{"compound": "double perovskite Ca2MnReO6", "method": "r²SCAN+U", "μ0M [T]": 0.39, "spin polarisation at the Fermi level [%]": -100}
{"compound": "Ag8Te2S", "space_group": "C2/m, no. 12", "method": "DFT (r2SCAN)", "E_f [eV atom⁻¹]": 0.01}